First-principles data

When Tl<sub>2</sub>Hg<sub>2</sub>PtBr<sub>8</sub> (thallium mercury platinum bromide) in C2/m is calculated with r2SCAN+rVV10, the V<sub>zz</sub> at the Hg nucleus is -48.2 ×10²¹ V/m², the (V<sub>xx</sub> − V<sub>yy</sub>)/V<sub>zz</sub> at the Hg site is 0.31, the Hg quadrupolar coupling magnitude is 451 MHz and the Hg NQR frequency ν<sub>NQR</sub> (highest line) is 229 MHz.